1. bare alpha-Al2O3 (0001), surface Al atom (bonded to 3 O, and to F of the adsorbate; 0.2 Å above the adsorbate-free surface's top heavy atom) beside intact adsorbed SF6, coverage 0.73 per nm²: r2SCAN on r2SCAN+rVV10 geometries ground-state Bader charge of Al 2.48 e, Bader charge of Al with the core hole (hole charge included) 2.96 e